DFT results

With rev-vdW-DF2//r2SCAN+rVV10, we obtain for the etch step (*O)3Si(OH) + HCl(g) → (*O)2SiCl(OH) + *OH (HCl breaking the Si-O back bond) on α-quartz SiO2 (10-10) slab, vicinal silanol coverage 7.6 nm⁻² (cell area 1.31 nm²) (remark: r2SCAN+rVV10 missed its lab check on barriers) an activation energy Ea with respect to the adsorbed reactant state of 2.05 eV, a TS energy relative to isolated reactants of 1.67 eV and an Ea (reverse) of 0.59 eV.
With r2SCAN+rVV10, we obtain for the etch step (*Ge)(*GeH)2GeCl + Cl(g) → (*GeH)2GeCl2 + *Ge• (Cl• breaking the Ge-Ge back bond) on H-terminated Ge(110) with one H per top-layer Ge atom (1.36 nm² supercell) (remark: this method missed its lab check on barriers; no saddle was found; semilocal DFT tends to lower or remove radicals' barriers) a forward activation energy, relative to the initial state (IS) of 0.00 eV.
Calculations on the reaction Si4H10(g) → Si2H5* + Si2H5* (dissociative adsorption) at neighbouring atoms of two dimers in one row (bare Si and bare Si) on 2×1-reconstructed Si(001), otherwise H-terminated (2.36 nm² supercell) with r2SCAN+rVV10 (remark: this method missed its lab check on barriers; a barrierless path may exist) yield an energy barrier measured from the adsorbed state of 0.31 eV, an ETS relative to separated reactants of -0.35 eV, an energy barrier of the reverse step of 2.43 eV and an overall activation energy, largest rise from any state to a later one of 0.31 eV.
Calculations on the reaction Al-N-H* + TaCl5 → Al-N-TaCl4* + HCl (next cycle's ligand exchange; following N-H* + AlMe3 → N-AlMe2* + CH4 and then N-AlMe2* + NH3 → N-AlMe(NH2)* + CH4 and then N-AlMe(NH2)* + NH3 → N-Al(NH2)2* + CH4; the grafted Al is bonded to one N and two NH2 of the surface) on (0001)-oriented beta-Si3N4 with surface concentrations of 6.0 NH2/nm2 and 6.0 NH/nm2 (cell area 1.50 nm²) with HSE06-D3(BJ)//r2SCAN+rVV10 (remark: r2SCAN+rVV10 missed its lab check on barriers; a higher saddle may lie on the way; other bonds change too) yield a reaction barrier with respect to the adsorbed initial state of 0.97 eV and an overall ΔE‡ including the desorption step (greatest rise from any state to any that follows it) of 1.19 eV.
With HSE06-D3(BJ)//r2SCAN+rVV10, we obtain for the reaction Sn(NMe2)4 → Sn(NMe2)3* + NMe2* (dissociative adsorption) on bare HfO2(-111) in the monoclinic phase (1.31 nm² supercell) (remark: r2SCAN+rVV10 missed its lab check on barriers; a higher saddle may lie on the way; a lower path may exist; crowded by its periodic images; the saddle covers only a later part of the step) an energy barrier measured from the adsorbed state of 0.64 eV, an ETS relative to separated reactants of -2.88 eV and an overall activation energy, largest rise from any state to a later one of 0.64 eV.
Calculations on the etch step H2O2(g) → H2O (near the surface, with no covalent bond to it) + O (on a further Ge and its neighbour Si), with the surface's Ge-Si parted (the first reaction of H2O2 near the Si-Si back bond of (*GeH)(*Si)2SiH) on Si0.5Ge0.5(100)-2×1 with one H saturating the dangling bond of each dimer atom (near the site: one Si that starts bonded to Si at 2.35, Ge at 2.38, Ge at 2.40 and Ge at 2.41 Å, 1.22 nm² cell) with r2SCAN+rVV10 (remark: this method missed its lab check on barriers; a structure isn't fully relaxed; another bond may react more easily; one random arrangement of the alloy) yield an activation energy Ea with respect to the adsorbed reactant state of 0.62 eV, a TS energy relative to isolated reactants of 0.31 eV, an Ea (reverse) of 2.45 eV and an overall activation energy (maximum energy increase from any state to any subsequent state) of 0.62 eV.
With rev-vdW-DF2//r2SCAN+rVV10, we obtain for the reaction O-InMe2* + O3 → O-InMe(OOOMe)* (oxidant's insertion; following O-H* + InMe3 → O-InMe2* + CH4; the grafted In is bonded to one O and one OH of the surface) on hydroxylated bixbyite In2O3(111) surface with a bridging OH density of 3.4 nm⁻² (1.78 nm² supercell) (remark: not checked against measurements; a barrierless path may exist; one determinant describes ozone poorly; the saddle may be that of another motion; the surface has already gained unpaired spins) an energy barrier measured from the adsorbed state of 0.11 eV.
Calculations on the reaction O-GaCl2* + H2O → O-GaCl(OH)* + HCl (co-reactant's ligand exchange; following O-H* + GaCl3 → O-GaCl2* + HCl; the grafted Ga is bonded to one O and one OH of the surface) on hydroxylated rutile SnO2(110), with 4.7 terminal OH and 4.7 bridging OH per nm² (1.29 nm² cell) with RPBE//r2SCAN+rVV10 (remark: r2SCAN+rVV10 missed its lab check on barriers; sensitive to the slab's thickness) yield an energy barrier measured from the adsorbed state of 0.96 eV, an ETS relative to separated reactants of 0.64 eV, a ΔE‡_rev (adsorbed products) of 0.14 eV and an Ea,overall incl. desorption (largest energy increase from any state to a later one) of 0.96 eV.
With rev-vdW-DF2//r2SCAN+rVV10, we obtain for the reaction O-H* + Cu(dmap)2 → O-Cu(dmap)* + Hdmap (first ligand exchange; dmap = 1-dimethylamino-2-propoxo) on hydroxylated α-Al2O3(0001) surface (15.3 bridging OH nm⁻²) (1.37 nm² supercell) (remark: r2SCAN+rVV10 missed its lab check on barriers; a higher saddle may lie on the way) an energy barrier measured from the adsorbed state of 1.02 eV, an ETS relative to separated reactants of -0.43 eV, a ΔE‡_rev (adsorbed products) of 0.07 eV and an Ea,overall incl. desorption (largest energy increase from any state to a later one) of 1.72 eV.
Calculations on the reaction CH3* → CH2* + H* (decomposition of an adsorbed fragment; the group's H moves to a surface N atom that is three or more bonds from its site, and its C atom bonds to a surface In atom that is two bonds from its site) at two bonded surface atoms (In-CH3 and N-H) on InN (10-10) surface, otherwise clean (1.61 nm² supercell) with r2SCAN+rVV10 (remark: this method missed its lab check on barriers; its electronic state is in doubt; the path was followed in a higher electronic state) yield an activation energy Ea of 1.27 eV and an energy barrier of the reverse step of 1.10 eV.
Calculations on the reaction N-H* + WF6 → N-WF5* + HF (first ligand exchange) on (10-10) face of GaN with all outermost Ga singly NH2-terminated and all outermost N singly H-terminated (cell area 0.99 nm²) with rev-vdW-DF2//r2SCAN+rVV10 (remark: r2SCAN+rVV10 missed its lab check on barriers; other bonds change too) yield a reaction barrier with respect to the adsorbed initial state of 0.86 eV, a TS energy relative to isolated reactants of -0.41 eV and a ΔE‡_rev (adsorbed products → TS) of 1.06 eV.
With rev-vdW-DF2//r2SCAN+rVV10, we obtain for the ligand transfer Cl* + Hdmae → dmae* + HCl (dmae = 2-dimethylaminoethoxide), which hands dmae to a top Ni atom (originally bonded to 5 Cl) on NiCl2(10-14) facet (1.44 nm² supercell) (remark: r2SCAN+rVV10 missed its lab check on barriers; a higher saddle may lie on the way; a lower path may exist; the barrier may be largely the molecule's release from another site) an energy barrier from the adsorbed state of 1.51 eV, a transition state energy with respect to the separated reactants of 0.19 eV and a barrier for the reverse step, starting from the adsorbed products of 0.77 eV.